Calculated properties

TaW2Ru (F-43m, no. 216)
functional: PET-OMat-S (machine-learned potential)
bulk modulus: 263 GPa

Mg2Zn4S5Se (P3m1, no. 156)
functional: MACE-MPA-0 (machine-learned potential)
bulk modulus: 62 GPa

BaSrCu4O6 (C2/m, no. 12)
functional: DFT-PBEsol
bulk modulus: 100 GPa

Ca4SnAs (P4/mmm)
functional: DFT-PBEsol
bulk modulus: 38 GPa

MgZnGa4O8 (F-43m)
functional: PET-OMat-S (machine-learned potential)
bulk modulus: 162 GPa

Ag2GeTe3 (Imm2)
functional: DFT-PBEsol
bulk modulus: 49 GPa

ordered LaI0.5Br2.5 (Cm, no. 8)
functional: SevenNet-l3i5+D3(BJ) (machine-learned potential)
bulk modulus: 22 GPa

Ru2CuAl3 (Cmmm, no. 65)
functional: DFT-PBEsol
bulk modulus: 188 GPa

BaSrAg2P2 (P-3m1, no. 164)
functional: PBEsol+SOC
bulk modulus: 61 GPa

BaAgCuZn (R3m, no. 160)
functional: DFT-PBEsol
bulk modulus: 47 GPa

Rb2SeCl6 (Fm-3m, no. 225)
functional: DFT-PBEsol
bulk modulus: 14 GPa

K2RbSc3Se6 (Cm, no. 8)
functional: DFT-PBEsol
bulk modulus: 43 GPa